Calculated properties

- hexagonal Ag1 Bi1 Yb1 (space group P6<sub>3</sub>mc): MS-PBEl (remark: doubtful) DOS within ~0.4 eV of E<sub>F</sub> 0.111 states/eV per atom
- orthorhombic C2 Ni1 Pu1 (space group Amm2): HSE03 magnetic moment per atom 1.3 μ_B/atom
- B-Nb<sub>2</sub>O<sub>5</sub> (space group C2/c), Fe substitutional on Nb, sublattice concentration 1/8: r²SCAN+rVV10 calculated largest spacing between adjacent energy levels near the Fermi level 1.431 eV, calculated HOMO-LUMO energy gap ΔE<sub>HL</sub> 1.431 eV [measured: Nb2O5 (phase not stated): band gap = 3.4 eV (n-type)]
- PtNiF2 (space group R-3m), (11-20) surface, 7.0 Å film: r²SCAN+rVV10 magnetic moment per atom 0.7 μ_B/atom
- Mo2 Nb1 S1 Se5, neutral antisite Nb on the Mo sublattice (next to 6 Se) in a sheet, 27-site supercell: PBEsol (remark: doubtful) vacuum work function 5.5 eV
- rhombohedral Hf1 O3 Sr1 (space group R-3c), neutral Hf monovacancy, 30-site supercell: HSE06 total magnetic moment per cell 4 μ_B
- hexagonal Cu3 Ir1 (space group P6<sub>3</sub>/mmc), neutral Ir monovacancy, copper-rich, 24 atoms/cell: r²SCAN+SOC formation energy 1.0 eV
- monoclinic Ca2 Ga1 Ir1 O6 (space group C2/m), Ge substitutional on Ga, sublattice concentration 1/4: HSE06 DOS within ~0.4 eV of E<sub>F</sub> 0.061 states/eV per atom, spin polarisation near the Fermi level -99.74 %, total magnetic moment per cell 7 μ_B, maximum site-projected spin moment 1.026 μ_B